DFT results

formula & space group & method & excess enthalpy over a mechanical mixture of C2/m Y$_3$Sc$_4$N$_7$ and C2/m Al$_3$Sc$_4$N$_7$ [meV per atom] \\
\hline
Al1 N7 Sc4 Y2 & C2/m & PBE & 59.16 \\